Calculated properties

With DFT-r2SCAN, we obtain for tetragonal CaCuGe₂Mn in I4̄m2, #119 a DOS(E_F) of 0.21 per eV per atom. Calculations on rhombohedral LaPt₂Rh in R3̄m, #166 with DFT-r2SCAN yield a DOS(E_F) of 0.66 per eV per atom. Calculations on rhombohedral Ba₃Pt₇Sn₂ in R3̄m, #166 with DFT-r2SCAN yield a DOS(E_F) of 0.36 per eV per atom. With DFT-r2SCAN, we obtain for orthorhombic Al₄Au₄Y₃ in Immm, #71 a DOS(E_F) of 0.50 per eV per atom. Calculations on hexagonal AlC₂SbV₄ in P6̄m2, #187 with DFT-r2SCAN yield a DOS(E_F) of 0.58 per eV per atom. Calculations on tetragonal Ag₃CaZn in I4mm, #107 with DFT-r2SCAN yield a DOS(E_F) of 0.39 per eV per atom. Calculations on cubic Ba₆In₂O in Fm3̄m, #225 with DFT-r2SCAN yield a DOS(E_F) of 1.02 per eV per atom. With DFT-r2SCAN, we obtain for cubic CoFeSnZr in F4̄3m, #216 a DOS(E_F) of 0.34 per eV per atom. With DFT-r2SCAN, we obtain for orthorhombic Eu₃P₄Pd₄ in Pmmm, #47 a DOS(E_F) of 0.74 per eV per atom. With DFT-r2SCAN, we obtain for tetragonal Al₄CuY₅ in P4/mmm, #123 a DOS(E_F) of 0.62 per eV per atom. With DFT-r2SCAN, we obtain for tetragonal CaGa₄Pt₃ in P4/mmm, #123 a DOS(E_F) of 0.42 per eV per atom. Calculations on hexagonal Ag₃Ba₂Sn₆ in P6̄2m, #189 with DFT-r2SCAN yield a DOS(E_F) of 0.37 per eV per atom.